{"formula": "ordered W0.5Mo0.5O3", "sg": "P4mm, #99", "case": "+1.6% uniaxial strain along [100]", "xc": "PBEsol", "strain-induced change in total energy [meV per atom]": 2.351, "uniaxial stress (+ tensile, − compressive) [GPa]": 3.395}
{"formula": "ordered CdS0.5Se0.5", "sg": "P-4m2, #115", "case": "+3.6% shear strain between [100] and [001]", "xc": "PBE+D3(BJ)", "strain-induced change in total energy [meV per atom]": 2.352, "shear stress component [GPa]": 0.782}
{"formula": "Fe3CoB4", "sg": "Pm, #6", "case": "-1.5% uniaxial strain along [010]", "xc": "PET-OMat-S (machine-learned potential)", "strain-induced change in total energy [meV per atom]": 1.462, "uniaxial stress (+ tensile, − compressive) [GPa]": -4.084}
{"formula": "ZrCl3", "sg": "P63/mcm", "case": "+2% biaxial strain in the (11-20) plane, other dimensions held", "xc": "PBE+D3(BJ)", "strain-induced change in total energy [meV per atom]": 3.480, "mean biaxial stress (tension positive) [GPa]": 1.152}
{"formula": "InGaSb2", "sg": "P3m1", "case": "-3% biaxial strain in the (10-10) plane, other dimensions held", "xc": "PET-MAD-S 1.6 (machine-learned potential)", "strain-induced change in total energy [meV per atom]": 20.58, "mean biaxial stress (tension positive) [GPa]": -3.689}
{"formula": "BaAgAs", "sg": "P63/mmc", "case": "-3% biaxial strain in the (10-10) plane", "xc": "r2SCAN", "strain-induced change in total energy [meV per atom]": 17.57, "mean biaxial stress (tension positive) [GPa]": -3.440}
{"formula": "ordered Ga0.5Al0.5As0.5Sb0.5", "sg": "P3m1, #156", "case": "+3.6% uniaxial strain along [1-100]", "xc": "PET-MAD-S 1.6 (machine-learned potential)", "strain-induced change in total energy [meV per atom]": 8.869, "uniaxial stress (+ tensile, − compressive) [GPa]": 3.009}
{"formula": "Al3PAs2", "sg": "P3m1", "case": "-3% uniaxial strain along [11-20], other dimensions held", "xc": "MACE-MPA-0 (machine-learned potential)", "strain-induced change in total energy [meV per atom]": 9.464, "uniaxial stress (+ tensile, − compressive) [GPa]": -4.546}
{"formula": "ordered In0.5GaAl0.5O3", "sg": "R3, #146", "case": "+1.5% uniaxial strain along [0001]", "xc": "SevenNet-0 (machine-learned potential)", "strain-induced change in total energy [meV per atom]": 1.639, "uniaxial stress (+ tensile, − compressive) [GPa]": 3.372}
{"formula": "MnFe3Ni4", "sg": "P2/m, #10", "case": "+1.5% biaxial strain in the (001) plane", "xc": "MEAM (force field)", "strain-induced change in total energy [meV per atom]": 4.769, "mean biaxial stress (tension positive) [GPa]": 4.254}
{"formula": "H2CdO2", "sg": "Cm, #8", "case": "-1% uniaxial strain along [100]", "xc": "LDA", "strain-induced change in total energy [meV per atom]": 0.141, "uniaxial stress (+ tensile, − compressive) [GPa]": -0.359}
{"formula": "wurtzite SiGe", "sg": "P63mc", "case": "-3.6% uniaxial strain along [0001], other dimensions held", "xc": "GFN1-xTB (tight binding)", "strain-induced change in total energy [meV per atom]": 15.32, "uniaxial stress (+ tensile, − compressive) [GPa]": -6.099}
{"formula": "HfTi2SiO8", "sg": "Pm", "case": "+3% uniaxial strain along [010]", "xc": "LDA", "strain-induced change in total energy [meV per atom]": 10.06, "uniaxial stress (+ tensile, − compressive) [GPa]": 10.57}
{"formula": "In6AlAs4Sb3", "sg": "Imm2, #44", "case": "-0.5% biaxial strain in the (001) plane", "xc": "PBE+D3(BJ)", "strain-induced change in total energy [meV per atom]": 0.320, "mean biaxial stress (tension positive) [GPa]": -0.337}
{"formula": "Pt6TiSi2", "sg": "P-6, #174", "case": "-2% biaxial strain in the (0001) plane", "xc": "PET-OMat-S (machine-learned potential)", "strain-induced change in total energy [meV per atom]": 6.739, "mean biaxial stress (tension positive) [GPa]": -3.661}
{"formula": "SnGeSi", "sg": "Cm, #8", "case": "+1.6% biaxial strain in the (100) plane", "xc": "PET-OMat-S (machine-learned potential)", "strain-induced change in total energy [meV per atom]": 4.166, "mean biaxial stress (tension positive) [GPa]": 1.585}